First-principles data

rev-vdW-DF2 predicts that an ordered monolayer of the thiol C7H8S (R-SH → RS* + ½ H2, R = benzyl) on bare Ta(110) (4.35 molecules per nm², 2 per cell) (remark: this kind of calculation missed its lab check; a packing with broken molecules is lower, so the layer may not last) has a z_max(molecules) − z_max(uncoated surface), excluding H atoms of 6.6 Å.
rev-vdW-DF2 predicts that an ordered monolayer of the sulfonic acid C18H38O3S (R-SO3H → RSO3* + H*, R = octadecyl, H* on a surface anion) on unfunctionalized AlN(101̄0) (3.24 molecules/nm², 1 per cell) (remark: this kind of calculation missed its lab check) has a z_max(molecules) − z_max(uncoated surface), excluding H atoms of 17.2 Å.
rev-vdW-DF2 predicts that an ordered monolayer of the thiol C10H5F17S (R-SH → RS* + H*, R = 1H,1H,2H,2H-perfluorodecyl, H* on a surface anion) on unfunctionalized MgO(100) (3.79 molecules/nm², 2 per cell) (remark: this kind of calculation missed its lab check; protons moved, so the layer isn't quite the equation's product) has a z_max(molecules) − z_max(uncoated surface), excluding H atoms of 15.1 Å.
rev-vdW-DF2 gives an ordered monolayer of the carboxylic acid C8H8O2 (R-COOH → RCOO* + ½ H2, R = benzyl) on unfunctionalized RuAl(110) (3.99 molecules/nm², 2 per cell) (remark: this kind of calculation missed its lab check; r2SCAN+rVV10's magnetism here may be an artefact) a z_max(molecules) − z_max(uncoated surface), excluding H atoms of 6.6 Å.